DFT results

r2SCAN meta-GGA gives dicalcium silicide [P63/mmc, No. 194] a volume of 26 A^3/atom.
r2SCAN meta-GGA gives Y2W3Si4 [P21/c, No. 14] a volume of 17 A^3/atom.